First-principles data

* alpha-V2O5 (Pmmn), (100) surface, 5.3 Å film: r2SCAN+D3(BJ)-ATM valence band maximum below the vacuum level 8.6 eV
* Cu₈Y₃Mg (Cm, no. 8), neutral Cu-site vacancy (site 4 of 4), 36-atom cell, from the pure elements: PET-OMAD-S (machine-learned potential) E_form 1.2 eV
* SnPd₅ (Cmmm, no. 65), (010) facet, 11.4 Å film: HISS N(E) within ~0.2 eV of EF 0.362 states/eV per atom
* CdGeTeO6 (P312): DFT-r2SCAN a 5.050 angstrom, unit-cell edge length c 4.876 angstrom
* AgYSrSSe₂ (Cmcm, no. 63): DFT-HSE06 calculated energy band gap 2.3 eV
* Hg₂MgTe₃ (Cc, no. 9), (010) facet, 20.6 Å film: DFT-HSE06 mean nearest-neighbour distance 2.789 angstrom, film thickness (nucleus to nucleus) 18.94 angstrom, minimum interatomic distance 2.736 angstrom
* GaCdAgTeSe₂ (Cc, no. 9): DFT-PBEsol atomic volume 27 Å3/atom
* Ag₂Au₈Cr (P-1, no. 2), (001) facet, 7.6 Å film: DFT-HSE06 (remark: not the ground state) calculated energy band gap 0.0 eV
* AlCu₂Ni (I-4m2, no. 119): r2SCAN+rVV10 formation enthalpy -0.3 eV per atom
* VF₃ (Pnma, no. 62), (001) facet, 7.8 Å film: DFT-HSE06 (remark: doubtful: the result may owe much to the strain of another method's geometry) calculated energy band gap 0.7 eV
* VInMgCl₆ (P312, no. 149), (11-20) facet, 6.3 Å film: DFT-PBEsol conduction band minimum below the vacuum level 5.1 eV
* La2Ir3CoSi4 (P-4m2), Zr substituting for La, 1 in 6: DFT-HSE06 substitution energy 0.6 eV
* Al₂HfMg (P4/mmm, no. 123), neutral Mg-on-Hf antisite defect, 32-atom cell, from the pure elements: r2SCAN+rVV10+SOC E_form 1.5 eV
* InGa5Bi6 (C2/m): MACE-MPA-0 (machine-learned potential) formation enthalpy 0.1 eV per atom
* BiIn (Cmce, no. 64), neutral Bi-on-In antisite defect, 32-atom cell: HSEsol N(E) within ~0.4 eV of EF 0.488 states/eV per atom
* ZnSn₇O₈ (Amm2, no. 38), substitutional Al impurity at the Sn site (site 2 of 5), 1 in 14: HSE06+D3(BJ) (remark: doubtful: it includes the strain energy of another functional's geometry) substitution energy -1.6 eV
* Zr4Se7S (R3m): DFT-HSE06 formation enthalpy -1.6 eV per atom
* W₂FeLiO₈ (C2/c, no. 15), neutral W-site vacancy, 48-atom cell: DFT-HSE06 (remark: not the ground state) calculated largest gap near EF 1.443 eV, calculated ε(lowest unoccupied) − ε(highest occupied) 1.443 eV, total spin moment per cell 14 μ_B, largest atomic spin magnetic moment 3.379 μ_B
* Eu₂O₂S (P-3m1, no. 164), (10-11) facet, 5.9 Å film: HISS (remark: doubtful) calculated energy band gap 1.0 eV
* LaZrNi2Ge2 (P-3m1), (11-20) surface, 4.2 Å film: r2SCAN+rVV10 work function φ 3.7 eV
* Pd₇V (I4/mmm, no. 139), (100) facet, 7.7 Å film: r2SCAN+rVV10 work function φ 5.0 eV
* La₂CaSi₂ (P4/mbm, no. 127): DFT-r2SCAN a 7.818 angstrom, unit-cell edge length c 4.533 angstrom
* CaPd2Ga3 (P6/mmm): rev-vdW-DF2 N(E) within ~0.4 eV of EF 0.432 states/eV per atom
* Ga₅InPAs₅ (P2, no. 3), substitutional O impurity at the As site (site 3 of 3), 1 in 10: DFT-r2SCAN a 5.656 angstrom, b lattice parameter 5.634 angstrom, unit-cell edge length c 8.860 angstrom, mean distance between the dopant and its 4 nearest neighbours 2.187 angstrom, volumetric strain based on volume per atom -3.936 %
* GaIn₂Mg₃Ca₃, slab model of the (10-10) surface, about 14 Å thick (on the ordered crystal's own axes), with Li for the outermost Ca: HISS calculated energy band gap 0.0 eV
* Os₇Sc₄Ge₆ (Im-3m, no. 229), substitutional Ti impurity at the Sc site, 1 in 8: DFT-PBEsol N(E) within ~0.4 eV of EF 0.672 states/eV per atom
* Rb2ZrCl4Br2 (C2/m), (010) surface, 10.9 Å film: DFT-PBEsol surface energy per unit area 0.1 J/m^2
* NiMoNb₂ (P4/mmm, no. 123): r2SCAN+rVV10 atomic volume 15 Å3/atom
* Pd₂ZrSi₂ (Cmc2₁, no. 36), (010) facet, 5.6 Å film: DFT-PBEsol work function φ 4.3 eV
* Cu₂U₂As₃O (P4/nmm, no. 129), substitutional La impurity at the U site (12-fold site), 25% La: DFT-HSE06 total spin moment per cell 6.185 μ_B, largest atomic spin magnetic moment 1.935 μ_B
* CeBr₃ (P6₃/m, no. 176), (10-10) facet, 13.8 Å film: HISS valence band maximum below the vacuum level 8.2 eV
* GaPtV (I4mm, no. 107), neutral Pt-on-Ga antisite defect, 27-atom cell, from the pure elements: BEEF-vdW (remark: doubtful: it includes the strain energy of another functional's geometry) E_form -0.5 eV